First-principles data

* GaP, Ga_{i}, charge +2, spin 1/2, about Td symmetry, nucleus: P with 5 Ga at 2.41 to 2.46 Å, 2.41 Å from the atom with the most spin, mean of 4 alike: DD-PBE0 on HSE06 geometries net spin on the atom (in its Voronoi cell) 0.040 electrons
* substitutional F on the O site in amorphous In-Ga-O (In:Ga = 1:5), for EF at the conduction band minimum and ½F2 and ½O2 reservoirs, at the oxygen site formerly bound to gallium at 1.87, 1.91 and 1.92 Å: DD-PBE0 (remark: a learned potential made the glass; not checked against measurements; one site in one model; includes a lasting rearrangement of the glass) formation energy (charge +1) 0.00 eV, formation energy (charge -1) 0.48 eV
* the gas-phase reaction MnCp(C2Me2)(CO)2 → MnCp(CO)2 + butyne, C2Me2: 2-butyne, butyne: 2-butyne: a collision-limit estimate on r2SCAN-D4//PBE0-D3(BJ) (remark: not checked against measurements; a ground state's spin is unsure) log10 of an upper bound on the high-pressure rate constant in s⁻¹ (200 °C) 4.8, log10 of an upper bound on the high-pressure rate constant in s⁻¹ (300 °C) 7.4, log10 of an upper bound on the high-pressure rate constant in s⁻¹ (400 °C) 9.3
* HCOOH on F-precovered Mo(110) (7.1 F/nm²), cell cross-section 1.12 nm^2: rev-vdW-DF2 (remark: this method missed its lab check on clean surfaces; the layer rearranges into a higher form than its reference, and a lower one may exist) adsorption energy (negative if bound) -1.36 eV, change in adsorption energy from the clean surface (positive if weaker) 0.33 eV
* interstitial Mg in organosilicate glass (SiCOH) with a methyl-to-Si ratio of 1, total charge +1, EF halfway between the band edges, sample mean over cells with the metal at each cell's lowest-energy site: PBEsol on r2SCAN geometries (remark: not checked against measurements; the glass is a bond-switching model) solution energy (against bulk Mg) 1.09 eV, solution energy (against a free Mg atom) -0.63 eV
* a-Al2O3 with an OH site density of 7.2 sites/nm², reaction O-H* + MoO2Cl2 → O-MoO2Cl* + HCl at a full inhibitor layer of ethanol (bound by EtOH + OH* → C2H5O* + H2O; 5.4 per nm²), simulation cell cross-section 1.11 nm²: r2SCAN+rVV10 (remark: not checked against measurements; one patch of a glass that a learned potential made; the slab has a lower form) transition-state energy (relative to the separated reactants) -0.38 eV, activation barrier (from the adsorbed state) 0.52 eV, reaction energy (from the separated reactants to the adsorbed products) -0.41 eV, reaction energy (from the separated reactants to the separated products) -0.62 eV
* zinc and silicon co-doped AlN, rocksalt phase, at 8.33% and 8.33% of the cation sites, respectively, stress-free, Al40Zn4Si4N48 SQS supercell, one configuration: r2SCAN+rVV10 effective coordination number of N 5.9, mean bond length of N 2.016 Å
* gas-phase ion-pair formation e⁻ + AlH2(nPr) → AlH2⁻ + nPr⁺ (rearranged) + e⁻: r2SCAN-D4//ωB97X-D3(BJ) (remark: not checked against measurements) thermochemical threshold energy at 0 K 9.29 eV
* NbN (space group No. 187), Co_{N}: RPBE on r2SCAN geometries (remark: not checked against measurements) solution energy (against bulk Co and N2) 6.69 eV
* a free-standing (-101) film of 8 cation layers cut from monoclinic (P21/c) ZrO2, with 3 × (O replaced by 2 F) on each face per 35 Å² cell: one-shot HSE06 on r2SCAN+rVV10 orbitals and geometries (remark: not checked against measurements; the k-mesh can miss a band edge) electron affinity (from the bulk band edge, mean of both faces) 3.79 eV
* amorphous InGaZnO4 of low density (5.53 g/cm³), Zn atom (bonded to 4 O; 3.54 Å from the defect) at an O vacancy holding two H (charge 0; as two H on metals; the missing O was bonded to 2 In, 1 Ga and 1 Zn; nearest metals Ga at 1.7 Å, Zn at 2.1 Å, In at 2.5 Å, In at 2.8 Å and Ga at 2.9 Å): r2SCAN (remark: not checked against measurements; a learned potential made the glass; with the core hole its sign may differ) initial-state Zn 1s binding-energy shift (relative to its element's mean in the defect-free film) 0.51 eV, initial-state Zn 1s binding-energy shift (relative to the same atom without the defect) -0.17 eV
* chlorine adatom on the clean RuAl (110) surface, coverage of 1.00 × 10¹⁴ cm⁻²: r2SCAN+rVV10 deformation energy of the surface 0.10 eV, interaction energy of the deformed adsorbate and surface -3.90 eV, nonlocal dispersion term of the adsorption energy -0.16 eV, zero-point energy change on adsorption 0.03 eV, highest harmonic wavenumber of the adsorbate 329 cm-1
* the gas-phase dissociation SiH → Si + H: CCSD(T)//ωB97X-D3(BJ) (remark: not checked against measurements) bond dissociation energy at 0 K 3.05 eV
* amorphous AlOF, reaction Al(CH3)* + F* + CH4(g) → Al(CH3)2* + HF(g) at a top Al atom (originally bonded to 4 F and 2 O), in a rebuilt form of the surface, 1.39 nm² cell: rev-vdW-DF2//r2SCAN+rVV10 (remark: not checked against measurements; a state may be metastable; one site of one small amorphous model) reaction energy of the ligand's uptake 2.88 eV
* polar orthorhombic (Pca21) Hf0.5Zr0.5O2 with Pb on 3.12% of the cation sites and compensating vacancies on 1.56% of the O sites, mechanically free, single Zr16Hf15PbO63 SQS, monodomain, long axis as 1, polarization as 3, sign of P taken from the fluorite reference: LDA (remark: not checked against measurements) elastic constant C11 394 GPa, elastic constant C22 373 GPa, elastic constant C33 366 GPa, elastic constant C23 125 GPa, elastic constant C13 123 GPa, elastic constant C12 155 GPa
* monoclinic HfO2 (space group No. 14), Sn_{Hf}, charge -2, atom: O with 2 Hf at 1.98 to 2.07 Å and 1 Sn at 2.16 Å, 2.2 Å from the defect: r2SCAN ΔSCF (remark: such values missed their lab check) core-level O 1s binding-energy shift (relative to the same site in the perfect crystal) -0.87 eV, core-level O 1s binding-energy shift (relative to the mean over O's sites in the perfect crystal) -1.11 eV, initial-state part of the O 1s shift (relative to the same site in the perfect crystal) -0.69 eV, final-state (screening) part of the O 1s shift (relative to the same site in the perfect crystal) -0.18 eV